Calculated properties

[RPBE on r²SCAN geometries] Si(100)-(2×1), with one Br on each dimer atom, one impact of a neutral 35 eV Ar atom, incident along the normal, aimed at a point 0.1 Å from the highest Si atom, on a line that passes 0.77 Å from Br 2.1 Å above the top and 0.10 Å from Si at the top, slab at 0 K (remark: not checked against measurements; a longer run might end differently; one trajectory, not a mean): lasting energy change (of the relaxed slab and whatever left it, at rest, over the untouched slab and the free projectile) = 2.54 eV
[harmonic transition-state theory on RPBE//rev-vdW-DF2] elementary step C2H6* + * → C2H5* + H* on CoSi2(111) with Si termination (remark: the reactant is unbound in this method, so this means little): log10 of the forward rate constant in s⁻¹ (200 °C) = -3.2, log10 of the forward rate constant in s⁻¹ (300 °C) = -0.7, log10 of the forward rate constant in s⁻¹ (400 °C) = 1.1
[r2SCAN meta-GGA] trigonal yttrium oxyfluoride, N on the F site (N_F): Bader charge of the N atom (defect charge +4) = 0.41 e, Bader charge of the N atom (defect charge +3) = 0.08 e, Bader charge of the N atom (defect charge +2) = -0.15 e, Bader charge of the N atom (defect charge +1) = -0.55 e, Bader charge of the N atom (defect charge -1) = -1.40 e, Bader charge of the N atom (defect charge -2) = -1.85 e
[rev-vdW-DF2] CH3C(CH2)CH3* dissociation to CH3C(CH2)CH2* + H* over ε-TaN(10-11) with N termination: C-H distance in the transition state (breaking bond) = 1.60 Å, magnitude of the transition state's imaginary frequency (rigid slab) = 986 cm-1, net Bader charge on the adsorbate in the transition state = -0.89 e, zero-point correction to the forward barrier = -0.11 eV
[r2SCAN meta-GGA] an O vacancy in a stack of amorphous HfO2 between W(110) electrodes with 6.2 more O per nm², 5.7 Å from the electrode's outer plane at interface 1, in the amorphous HfO2, at a site bonded to 4 Hf, 8.8×10¹³ per cm² (remark: one site in one model; includes another atom's leaving its site; includes a wider rearrangement of the stack; not checked against measurements): formation energy at the electrode's Fermi level (against O2 molecules) = 5.02 eV, scavenging energy to move this site's O into the electrode (negative if favourable) (between the electrode's inner atoms) = 5.09 eV, energy to move this site's O to the nearer interface (negative if favourable) = 1.01 eV
[HSE06 hybrid DFT] 4H-silicon carbide, complex formed by H at an interstitial site and N on the C site (H_i–N_C), 4H polytype, charge +1, spin 1/2, on the quasi-cubic site of C, about Cs symmetry, nucleus: Si with 4 C at 1.88 to 1.90 Å, 3.94 Å from the atom with the most spin, mean of 2 alike (remark: this charge is never the stable one): net spin on the atom (in its Voronoi cell) = 0.021 electrons, net s spin on the atom (in its PAW sphere) = 0.004 electrons, net p spin on the atom (in its PAW sphere) = 0.011 electrons, net d spin on the atom (in its PAW sphere) = 0.002 electrons
[DFT (PBEsol)] wurtzite ZnO doped with 50% Mg on the cation sites, (0001) epitaxial film, +2% biaxial strain, alloy modeled by one Zn24Mg24O48 SQS (remark: not checked against measurements): longitudinal sound speed along c at open circuit = 6.36 km/s
[a collision-limit estimate on r²SCAN-D4//PBE0-D3(BJ)] the gas-phase reaction Sr(NEtMe)2 → Sr(NEtMe) + NEtMe (remark: not checked against measurements): log10 of an upper bound on the high-pressure rate constant in s⁻¹ (200 °C) = -6.3, log10 of an upper bound on the high-pressure rate constant in s⁻¹ (300 °C) = -1.7, log10 of an upper bound on the high-pressure rate constant in s⁻¹ (400 °C) = 1.5
[r²SCAN+rVV10] amorphous Al2O3 with 7.2 OH/nm², reaction C3H9Si* + H2O → C3H10OSi + H* at a full inhibitor layer of (dimethylamino)trimethylsilane (bound by SiMe3(NMe2) + H* → SiC3H9* + C2H7N; 2.7 per nm²), simulation cell cross-section 1.11 nm² (remark: one patch of a glass that a learned potential made; the slab has a lower form): Bader charge of the reacting Si atom at the transition state = 3.03 e
[r²SCAN+rVV10] WOCl4 adsorbed on bare RuAl(110), coverage 1.00 per nm², reacted: split into WOCl3 (on Al and Ru) and Cl (on Al and Ru), 1 W-Cl bond opened (remark: this method missed its lab check; other products may be lower): reactive adsorption energy from the gas (negative if exothermic) = -4.57 eV
[r2SCAN meta-GGA] titanium nitride (Fm-3m), boron trapped by the titanium vacancy, B coordinated by 3 N, vacancy formation energy included, referenced to α-rhombohedral B and elemental Ti (remark: not checked against measurements): solution energy (without zero-point energy) = 4.47 eV
[r²SCAN+rVV10] OH + chlorinated monoclinic HfO2(-111) system with 2.3 terminal and 6.9 bridging Cl per nm², undissociated, 0.76 molecules/nm² (remark: not checked against measurements; a bond of the surface opens): adsorption energy (negative if bound) = -2.03 eV
[RPBE at r²SCAN's lattice] carbon (Fd-3m), complex formed by H at an interstitial site and a substitutional N dopant (H_i–N_C), charge state 0, C_3v symmetry: bond length H-C (at the defect) = 1.043 Å, bond length N-H (at the defect) = 1.294 Å
[r²SCAN+rVV10 on rescaled rev-vdW-DF2 geometries] RhAl(110) slab with one P atom substituted at the Al site 2.2 Å below its Al/Rh-terminated surface (remark: the same calculation in rev-vdW-DF2 missed its lab check on pure metals): substitution energy (P taken from gaseous PH3 minus 3/2 H2, Al returned to solid Al) = 1.50 eV, segregation energy (from the like site 4.3 Å deep, negative if this site is favored) = -0.65 eV
[r2SCAN meta-GGA] C_Si substitutional defect at the coincidence interface formed by the Si-terminated (111) surfaces of CoSi2 and zinc-blende SiC, solute substitution for Si at a distance of 2.3 Å from the interface plane, one solute per 1.10 nm², 9:13 surface-cell coincidence, 13.9° rotation, strain on SiC 1.5% and 1.5% (remark: not checked against measurements; an idealized interface, with no sites tried inside the SiC): segregation energy from a substitutional site in bulk CoSi2 (negative if bound) = -0.88 eV
[r²SCAN ΔSCF] bixbyite indium oxide, complex formed by C on the O site and Al on the In site (C_O–Al_In), charge +2, on the In site with 6 O at 2.13 to 2.23 Å, atom: O with 1 C at 1.29 Å and 2 In at 2.26 to 2.40 Å, 1.3 Å from the defect (remark: such values missed their lab check; less sure, as charge may have moved towards the hole): core-level O 1s binding-energy shift (relative to the perfect crystal) = 2.95 eV, final-state (screening) part of the O 1s shift (relative to the perfect crystal) = 0.36 eV
[r²SCAN+rVV10] amorphous Si3N4 film surface with NH2 and NH site densities of 4.3 and 4.3 nm⁻², respectively, (cyclopentadienyl)tris(dimethylamido)hafnium adsorbed on a full inhibitor layer of methanesulfonic acid (bound by MeSO3H + NH2* → CH3SO3* + NH3; 3.4 per nm²), less one molecule per cell,, simulation cell cross-section 1.16 nm² (remark: one patch of a glass that a learned potential made; the slab has a lower form): shortest distance from the molecule's C to the surface's H = 2.38 Å, height of the precursor's Hf above the undisturbed layer's top heavy atom = 1.5 Å, net Bader charge of the adsorbed molecule = 0.04 e
[HSE06 on r²SCAN geometries] a-In–Ga–Zn–O with cation ratio In:Ga:Zn = 4:1:1, In atom (bonded to 5 O and 1 H; to 6 O without the defect; 2.19 Å from the defect) at an O vacancy holding two H (charge +2; as one H on metal and a hydroxyl; the missing O was bonded to 3 In and 1 Ga; nearest metals In at 2.2 Å, In at 2.2 Å, In at 2.3 Å, Ga at 2.4 Å and In at 3.1 Å) (remark: such values missed their lab check, which had only other elements; a learned potential made the glass; the sign means little, as η is near 1): quadrupole coupling C_Q of ¹¹⁵In = -141 MHz
[r²SCAN-D4//ωB97X-D3(BJ)] ion-pair production in the gas phase (e + Ir(OH)3 → Ir(OH)2⁺ + OH⁻ + e) (remark: not checked against measurements; includes a large, rough spin-orbit shift): thermochemical threshold energy at 0 K = 10.28 eV
[r2SCAN meta-GGA] a-In–Ga–Zn–O with cation ratio In:Ga:Zn = 1:3:2, O atom (bonded to 3 In and 1 Zn; 3.13 Å from the defect) at an O vacancy holding one H (charge -1; as H on metal; the missing O was bonded to 1 In and 2 Ga; nearest metals Ga at 1.5 Å, Ga at 1.7 Å, In at 2.7 Å, Zn at 3.1 Å and In at 3.5 Å) (remark: such values missed their lab check; a learned potential made the glass; metals trap two of the electrons, and in HSE06 such forms are almost never as stable as charge +1): quadrupole coupling C_Q of ¹⁷O = -1.90 MHz, field-gradient asymmetry η = 0.48
[HSE06 hybrid DFT] near-interfacial Sn-on-In defect (H added) in Al2O3 (amorphous) on In2O3(001) (bixbyite), distance to interface 1: 6.6 Å, bixbyite In2O3 side (remark: one site in one model; not checked against measurements): binding energy (positive if bound) relative to interstitial H 7.3 Å into the bixbyite In2O3 (Fermi level at the VBM of bixbyite In2O3) = -0.38 eV, binding energy (positive if bound) relative to interstitial H 7.3 Å into the bixbyite In2O3 (Fermi level at mid-gap of bixbyite In2O3) = -0.38 eV, binding energy (positive if bound) relative to interstitial H 7.3 Å into the bixbyite In2O3 (Fermi level at the CBM of bixbyite In2O3) = -0.38 eV
[transition-state theory on HSE06-D3(BJ)//r²SCAN+rVV10] methylated amorphous SiO2 (a model of SiOCH), with 2.8 Si-CH3 and 1.4 OH per nm², reaction O-H* + Mo(MeCp)(CO)2(NO) → O-Mo(CO)2(NO)* + MeCpH (Mo(MeCp)(CO)2(NO) = dicarbonyl(methylcyclopentadienyl)(nitrosyl)molybdenum), 1.45 nm² cell, gas at 10 Pa (remark: r2SCAN+rVV10 missed its lab check on sticking probabilities; one patch of a glass that a learned potential made; the slab may have a lower form): Arrhenius activation energy of the reaction from the adsorbed state (250 °C) = 1.30 eV, log10 of the rate constant of the reaction from the adsorbed state in s⁻¹ (250 °C) = 0.0, log10 of the reverse rate constant in s⁻¹ (250 °C) = 8.6, log10 of the reaction probability per collision (250 °C) = -10.9
[r2SCAN meta-GGA] polar orthorhombic (Pca21) ZrO2 with Ti on 3.12% of the cation sites, stress-free, one quasi-random Zr31TiO64 cell, uniform polarization reversal through the tetragonal structure (remark: the same calculation in r2SCAN+rVV10 missed its lab check; real films switch at far lower fields): intrinsic coercive field from the path's steepest slope (forward) = 9.6 MV/cm, intrinsic coercive field from the path's steepest slope (backward) = 9.5 MV/cm
[HSE06 hybrid DFT] zinc-blende ZnSe (F-43m), interstitial Cr (remark: a lower state may be missing; less sure for a partly filled d or f shell; the host's gap may be too narrow; this method missed its lab check): transition level above valence band (+2/+1) = 0.82 eV, transition level below conduction band (+2/+1) = 1.60 eV